Calculations on the Ru-Co-Ni-Al compound RuCoNi3Al5 [Amm2] (uniaxial strain ∥ [010]: +3%) with PBE yield a cell parameter a of 2.933 Å, a b of 4.197 Å, a c lattice constant of 20.38 Å, a density ρ of 6.236 g cm⁻³, an average nearest-neighbor distance of 2.495 Å and a shortest bond length from Ni to its first coordination sphere of 2.483 Å.
With PBE, we obtain for Pb2HfZrO6 [I4/m] (on the lattice of Pb2HfTiO6) a theoretical minimum direct band gap of 2.239 eV.
Calculations on Na6ZnGe2 [C2/m] with r²SCAN+rVV10 yield a N(E) within ~0.2 eV of EF of 0.045 states/eV per atom.
With PET-OMat-S (machine-learned potential), we obtain for vanadium platinum nickel silicide (V2PtNiSi4) [Pm] (remark: without LO-TO splitting) a maximum zone-center phonon frequency (no LO-TO splitting) of 425 cm⁻¹.